Calculated properties

When the elementary step *BCl → *B + *Cl on Rh(111) is calculated with harmonic transition-state theory on optB88-vdW//rev-vdW-DF2 (remark: the same calculation in rev-vdW-DF2 missed its lab check on barriers), the log10 kf(200 °C) in s⁻¹ is 0.8, the log10 kf(300 °C) in s⁻¹ is 2.8, the log10 kf(400 °C) in s⁻¹ is 4.2 and the log10 of the site-normalized backward rate constant in s⁻¹ at unit coverages, 300 °C is 6.1.
When W dopant at an Ti lattice site, cation-plane coherent TB on (111), in NTi in Fm3̄m is calculated with PBEsol on r2SCAN geometries (remark: not checked against measurements; the reference site may not be converged), the segregation energy at the site closest to the fault plane (negative = bound) is -0.660 eV.
When an iron substitutional on silicon in β-N₄Si₃ (net spin moment: 5 μB for charge -1, 4 μB for charge -2) is calculated with r2SCAN + one-dimensional multiphonon theory with HSE06 coupling (remark: other routes probably dominate; such values missed their lab check badly, and real capture can be far faster), the electron trapping cross-section at 300 K, direct multiphonon mechanism, trap charge -1 before capture is 3.8e-21 cm².
We ran r2SCAN+rVV10 + harmonic transition-state theory on rescaled rev-vdW-DF2 geometries and vibrations on N diffusion toward the bulk at the Mo(111) surface (1.9 × 10¹⁴ N atoms/cm², migration from the most favorable site no deeper than 2.15 Å to the most favorable one 2.15–4.3 Å deep) and found that its log₁₀(k/s⁻¹) at 200 °C is 0.5, its log₁₀(k/s⁻¹) at 300 °C is 2.7 and its log₁₀(k/s⁻¹) at 400 °C is 4.2.
We ran r²SCAN on Ge (Fd-3m) with Tl on 1.56% of the Ge sites (6.8×10²⁰ cm⁻³) (periodic array of neutral dopants, at the undoped r2SCAN lattice, no spin-orbit coupling, conduction band edge taken at L) (remark: not checked against measurements) and found that its hole–dopant scattering potential (rms matrix element × cell volume) for states 0.55 Å⁻¹ apart and 0.38 eV from the band edge is 120 eV Å³.
When a free-standing (112) film of 8 cation layers cut from tetragonal (P42/nmc) Hf0.5Zr0.5O2 (indexed on a 3.6 × 3.6 × 5.2 Å cell, Hf and Zr in alternate planes, in-plane lattice relaxed, with areas as cut, bare) is calculated with r2SCAN+rVV10 (remark: not checked against measurements; the film left that phase as it relaxed, and what it became depends on the search), the lower principal in-plane strain from the bulk's lattice (positive if tensile) is -0.21 %, the higher principal in-plane strain from the bulk's lattice (positive if tensile) is 1.17 % and the energy gained by relaxing the in-plane lattice is 4.8 meV per cation.
When cyclo[C(C)CCCCHCH] adsorbed on Ru(10-15) is calculated with rev-vdW-DF2, the d_min(C–Ru), adsorbate C to surface Ru is 1.97 Å, the maximum C-C bond length within the adsorbate is 1.47 Å and the C-H bond length of the adsorbed species is 1.09 Å.
When a freestanding (110)-oriented cubic fluorite CeO₂ (Fm-3m) film 8 cation layers thick (surface loading of 2 H₂O for every 42 Å² of each face) is calculated with one-shot HSE06 on r2SCAN+rVV10 orbitals and geometries (remark: not checked against measurements; sensitive to the arrangement of H; one-shot gaps come out too wide in this compound; the k-mesh can miss a band edge), the EA (bulk band edge, mean of both faces) is 1.86 eV.
We ran B3LYP-D4/C-PCM on the first transition state in the aqueous cleavage of the Si-N bond of Si(NH2)3-NHSiH3 (a cluster model of silicon nitride) by H2SO4 (3 further explicit waters, etchant at 1 mol/L, its parts already together, associative path; at this point: Si-O forms) and found that its Si–N(leaving group) distance is 1.677 Å, its imaginary frequency (absolute value) is 49 cm⁻¹, its Si-O distance (forming bond) is 2.827 Å and its angle between the forming bond and the leaving-group bond is 82 degrees.
When N on Si's site in NbSi2 in P6222 is calculated with RPBE + defect scattering theory (remark: not checked against measurements), the orientationally averaged specific residual resistivity (dilute limit) is 36.8 μΩ cm per at.%.
We ran r2SCAN + transition-state theory with a kT/h prefactor on V_O near the interface of SiO₂ on Si₀.₇₅Ge₀.₂₅(001), Si₀.₇₅Ge₀.₂₅ lattice-matched in plane to Si (2.0 Å into the amorphous SiO2 from interface 1, total charge 0, reaction: Si-Si + H2O → Si-OH + H-Si) (remark: one path at one site in one model; not checked against measurements) and found that its log10(kf/s⁻¹) with zero-point energy correction at 125 °C is 1.2, its log10(kf/s⁻¹) with zero-point energy correction at 400 °C is 6.2, its log10(k_reverse [s⁻¹]) at 125 °C, incl. ZPE is -14.4 and its log10(k_reverse [s⁻¹]) at 400 °C, incl. ZPE is -3.0.
When one added water molecule (whole or as two hydroxyls) in amorphous In-Ga-Zn oxide (In:Ga:Zn = 3:1:1) (at a site beside a void where it rests at charge 0 as two hydroxyls, with O bonded to In at 2.20 Å, In at 2.21 Å, In at 2.42 Å, and O bonded to Ga at 1.88 Å, In at 2.16 Å, Fermi level at the conduction band minimum, against water vapour) is calculated with HISS (remark: a learned potential made the glass; not checked against measurements, and a related check on crystals missed; without dispersion; one site in one model), the E_f (q = 0) is -1.39 eV.
When an O vacancy near the interface of amorphous ZrO2 on amorphous Al2O3 (5.7 Å into the amorphous ZrO2 from interface 1, at a site bonded to 3 Zr, Fermi level at the VBM of amorphous ZrO2, against O2 molecules) is calculated with HSE (remark: one site in one model; not checked against measurements), the E_f (q = +1) is 1.42 eV and the E_f (q = 0) is 5.89 eV.
We ran DD-RSH-CAM on Cl on Se's site in monoclinic As2Se3 in P21/c (on the 4e site with 2 As neighbours at a mean 2.41 Å) and found that its nearest-neighbor Cl-As distance (charge state +1) is 2.22 Å, its distance of the Cl atom from the lattice site, charge +1 is 0.17 Å, its nearest-neighbor Cl-As distance (charge state 0) is 2.22 Å, its distance of the Cl atom from the lattice site, charge 0 is 0.37 Å, its nearest-neighbor Cl-As distance (charge state -1) is 2.21 Å and its distance of the Cl atom from the lattice site, charge -1 is 0.40 Å.
When Si(100)-(2×1) with one H on each dimer atom and adsorbed ZrCl₄ (undissociated, 0.85 molecules/nm²) is calculated with r2SCAN+rVV10, the E_def(surface) is 0.03 eV, the E(adsorbate in adsorbed geometry) − E(relaxed free adsorbate) is 0.09 eV, the adsorbate-surface interaction energy E_int at the adsorbed geometry is -0.59 eV, the dispersion component of the adsorption energy from the nonlocal correlation functional is -0.35 eV, the ΔZPE of adsorption is 0.01 eV and the maximum adsorbate vibrational wavenumber (harmonic approximation) is 412 cm⁻¹.
We ran HSE on a phosphorus substitutional on hafnium in monoclinic HfO₂ in P2₁/c (charge 0, spin 1/2, about C1 symmetry, nucleus: Hf with 7 O at 2.03 to 2.23 Å, 3.44 Å from the atom with the most spin) (remark: this charge is never the stable one; the isotropic part lacks core polarization) and found that its smallest-magnitude principal value of the ¹⁷⁷Hf hyperfine tensor is 12.2 MHz, its hafnium-177 hyperfine interaction tensor eigenvalue with the middle absolute value is 12.4 MHz and its principal component of A(¹⁷⁷Hf) with the largest absolute value is 17.2 MHz.
When the reaction cyclo[CH2CH2CH2CHCH]* → cyclo[CH2CH2CHCHCH]* + H* on Al-terminated Al3Ta(110) is calculated with harmonic transition-state theory on r2SCAN+rVV10//rev-vdW-DF2 (remark: the same calculation in rev-vdW-DF2 missed its lab check on barriers), the log10 kf(200 °C) in s⁻¹ is 2.8, the log10 kf(300 °C) in s⁻¹ is 4.7, the log10 kf(400 °C) in s⁻¹ is 5.9 and the log10 of the probability of reaction per surface impingement from the gas at 300 °C is -8.5.
We ran r2SCAN-D4//ωB97X-D3(BJ) on the gas-phase dissociative ionization e⁻ + GeMe3(NMe2) → GeMe2(NMe2) + CH3⁺ + 2 e⁻ (remark: not checked against measurements) and found that its 0 K thermochemical limit for the reaction is 13.12 eV.
We ran HSE06-D3//r2SCAN+rVV10 on Zr(NMe2)4 adsorbed on 4H-SiC(0001), with one OH on each top Si atom (undissociated, 1.02 molecules/nm²) (remark: not checked against measurements; an idealized termination; at best metastable, as a reacted form is lower in r2SCAN+rVV10) and found that its adsorption energy E_ads (negative = exothermic) is -0.98 eV.
When B-substituted Al₀.₇₅Sc₀.₂₅N in the layered hexagonal phase, kept flat, with B at 8.33% cation-site occupancy (on a wurtzite-phase (0001) template at -1% epitaxial strain, single quasirandom Al₃₂Sc₁₂B₄N₄₈ supercell) is calculated with r2SCAN+rVV10, the effective coordination number of nitrogen is 3.0 and the average bond length lav of N is 1.796 Å.
When a carbon substitutional on sulfur next to the sulfur vacancy in 2H-MoS₂ (2H polytype, at the measured lattice, charge 0, atom: Mo with 1 C at 1.96 Å and 4 S at 2.38 Å, 2.0 Å from the defect) is calculated with r²SCAN, the net Bader charge on Mo in the ground state is 1.30 e and the change in Mo Bader charge relative to the perfect crystal is 0.04 e.
When a Ga atom (bonded to 4 O; 3.91 Å from the defect) at interstitial H (charge +1; as a hydroxyl; nearest metals Ga at 2.4 Å, Ga at 2.5 Å, Ga at 2.6 Å, Ga at 2.7 Å and Ga at 3.2 Å) in a-Ga₂O₃ is calculated with LAK on r2SCAN geometries (remark: such values missed their lab check; a learned potential made the glass), the ⁷¹Ga QCC (C_Q) is 32.6 MHz.
We ran B3LYP-D4/C-PCM on the third transition state in the aqueous cleavage of the Si-Si bond of SiHF-Si on an edge of a ten-atom cage cut from silicon and capped with H, as on a (100) face (a cluster model of silicon) by HF (3 further explicit waters, etchant at 1 mol/L, associative path; at this point: H transfer) and found that its interatomic distance r(Si-Si) for the bond to the departing group is 3.670 Å and its imaginary frequency (absolute value) is 585 cm⁻¹.
We ran r²SCAN on CaIr2B2 in Fddd (r2SCAN structure, axes a < b < c) and found that its average carrier speed at the Fermi level is 5.20 ×10⁵ m/s.